{"formula": "Ga1 Pd2 Sb1", "sg": "P2_1/c", "xc": "r²SCAN", "energy of formation [eV/atom]": -0.51}
{"formula": "In1 Ni1 Sn5 Y2", "sg": "Amm2", "xc": "r²SCAN", "density [g/cm³]": 7.06, "energy above competing phases [meV/atom]": 31, "cohesive energy [eV/atom]": 3.97, "states at Fermi level [per eV per atom]": 0.38}
{"formula": "MoAl15Bi8As8", "sg": "C2", "xc": "r²SCAN+rVV10", "remark": "the magnetic order is undecided", "net moment [μB/atom]": 0.09}
{"formula": "La2 O7 Pd2", "sg": "Fd-3m", "xc": "r²SCAN+rVV10", "net moment [μB/atom]": 0.00}